{"compound": "Si₄O₅N₂ with an amorphous structure", "system": "one N2 molecule, static geometry at the minimum-energy site of one simulation cell, centre 3.17 Å from the closest atom of the guest-free glass, closest contact N···O = 3.05 Å", "method": "r²SCAN+rVV10", "remark": "a learned potential made the glass", "net AIM charge on the molecule [e]": -0.02, "intramolecular bond length [Å]": 1.113, "max. atomic displ. (host atoms) [Å]": 0.02, "strain energy stored in the glass [eV]": 0.00}